{"compound": "orthorhombic AlScN2", "space_group": "Pmc21, orthorhombic", "system": "neutral nitrogen vacancy, Wyckoff position 2a at (0, 0.18, 0.56), N-rich limit", "method": "r²SCAN", "energy of formation [eV]": 4.6}
{"compound": "monoclinic Ni3CoSi4", "space_group": "P21/m, monoclinic", "system": "neutral cobalt vacancy, cobalt-rich environment", "method": "r²SCAN", "energy of formation [eV]": 1.9}
{"compound": "Sc2Ni2Sn", "space_group": "P4/mbm", "system": "(110) surface, ending in Sc over 2 Sn", "method": "r²SCAN", "work function [eV]": 3.6}
{"compound": "Sr2Co0.25Ca0.75WO6", "space_group": "P-1, triclinic", "system": "random solid solution", "method": "HSE06", "calculated band-gap energy [eV]": 3.7}
{"compound": "K17Fe5O16", "space_group": "Cm", "system": "(010) surface, ending in K over K and O", "method": "r2SCAN+U", "mean in-plane tensile surface stress [N/m]": 0.5}
{"compound": "triclinic Fe11O12", "space_group": "P-1, triclinic", "method": "r2SCAN+U", "energy above the convex hull [meV per atom]": 40, "crystal density [g/cm³]": 5.63}
{"compound": "tetragonal FeAl3 (iron trialuminide)", "space_group": "P42/mnm, tetragonal", "system": "hydrogen at an interstitial site, at the chemical potential limit most favorable to the defect", "method": "r2SCAN with HSE06 band edges", "defect formation enthalpy with the Fermi energy at midgap [eV]": 0.70}
{"compound": "C15 Co2Y(100) surface", "system": "2 Co termination above Y and, on the other side, Y termination above 2 Co", "method": "r²SCAN", "averaged surface energy E_surf [J m-2]": 1.67, "mean tensile surface stress τ (in-plane average) [N/m]": 2.9}